Calculated properties

formula	space group	theory	heat of formation [eV atom⁻¹]
Ga2SiS5	I222	r²SCAN+rVV10	-0.8